Simulation summary

Mg2AuBaSi (space group I4mm); r2SCAN; resistivity times mean free path, ρλ (along c): 16.85 10⁻¹⁶ Ω m²
MoB2 (space group I4_1/amd), on the lattice of TaB2; r2SCAN; resistivity times mean free path, ρλ (along c): 10.55 10⁻¹⁶ Ω m²
ordered CuGa0.5Al1.5 (space group P-4m2); r2SCAN; resistivity times mean free path, ρλ (along c): 9.852 10⁻¹⁶ Ω m²
BaRh2Zn (space group R-3m); r2SCAN; resistivity times mean free path, ρλ (along c): 203.6 10⁻¹⁶ Ω m²
ZnTa (space group P4/mmm); optB88-vdW; resistivity times mean free path, ρλ (along c): 22.79 10⁻¹⁶ Ω m²
ZnPtSr (space group P-6m2); r2SCAN; resistivity times mean free path, ρλ (along c): 24.17 10⁻¹⁶ Ω m²
CoV3Hf2 (space group R-3m); r2SCAN; resistivity times mean free path, ρλ (along c): 17.32 10⁻¹⁶ Ω m²
Ti2Mo2GeSi (space group P4mm); r2SCAN; resistivity times mean free path, ρλ (along c): 20.03 10⁻¹⁶ Ω m²
CaAu2Si2 (space group I4/mmm); r2SCAN; resistivity times mean free path, ρλ (along c): 12.91 10⁻¹⁶ Ω m²
Ag3Ga (space group P-6m2), on the lattice of AuAg3; PBEsol; resistivity times mean free path, ρλ (along c): 11.58 10⁻¹⁶ Ω m²
ordered Ba0.75Sr0.25 (space group P-6m2); PBEsol; resistivity times mean free path, ρλ (along c): 30.95 10⁻¹⁶ Ω m²
ZnAgPt2 (space group P4/mmm); r2SCAN; resistivity times mean free path, ρλ (along c): 12.26 10⁻¹⁶ Ω m²
BaPtGaSn2 (space group I4mm); r2SCAN; resistivity times mean free path, ρλ (along c): 20.48 10⁻¹⁶ Ω m²
Si2C (space group I-4m2); PBEsol; resistivity times mean free path, ρλ (along c): 86.99 10⁻¹⁶ Ω m²
Mg4PdAg (space group P4/mmm); PBEsol; resistivity times mean free path, ρλ (along c): 11.02 10⁻¹⁶ Ω m²
AlZr2Y (space group P4/mmm); r2SCAN; resistivity times mean free path, ρλ (along c): 18.58 10⁻¹⁶ Ω m²
Ga2Cu2Y (space group I4/mmm), on the lattice of YZn2Ga2; PBEsol; resistivity times mean free path, ρλ (along c): 12.60 10⁻¹⁶ Ω m²
Cu3Ba (space group R-3m); PBEsol; resistivity times mean free path, ρλ (along c): 29.32 10⁻¹⁶ Ω m²
HfCdZn (space group P4/nmm), on the lattice of HfAgZn; r2SCAN; resistivity times mean free path, ρλ (along c): 20.17 10⁻¹⁶ Ω m²
GaCuZr (space group P-6m2); r2SCAN; resistivity times mean free path, ρλ (along c): 54.79 10⁻¹⁶ Ω m²
CaMgSi2Al (space group I-4m2), on the lattice of CaMgGa2Al; r2SCAN; resistivity times mean free path, ρλ (along c): 8.884 10⁻¹⁶ Ω m²
CoRuCaAs2 (space group I-4m2); r2SCAN; resistivity times mean free path, ρλ (along c): 17.05 10⁻¹⁶ Ω m²
MgCa4La (space group P4/mmm), on the lattice of SrCa4Mg; PBEsol; resistivity times mean free path, ρλ (along c): 39.61 10⁻¹⁶ Ω m²
PdAg (space group I4_1/amd); r2SCAN; resistivity times mean free path, ρλ (along c): 17.85 10⁻¹⁶ Ω m²